Computed values

AgPdCrO4 (space group Imma) / r²SCAN+U / vibrational Helmholtz energy A<sub>vib</sub> at 50 K: 67 meV/atom / vibrational Helmholtz energy A<sub>vib</sub> at 100 K: 65 meV/atom / vibrational Helmholtz energy A<sub>vib</sub> at 200 K: 56 meV/atom / vibrational Helmholtz energy A<sub>vib</sub> at 298 K: 40 meV/atom / vibrational Helmholtz energy A<sub>vib</sub> at 600 K: -46 meV/atom / vibrational Helmholtz energy A<sub>vib</sub> at 1000 K: -215 meV/atom
OsPTi (space group No. 189) / r2SCAN meta-GGA / density of states at the Fermi energy including spin-orbit interaction: 0.70 per eV per atom / cohesive energy E<sub>c</sub> including the spin-orbit interaction: 6.18 eV atom⁻¹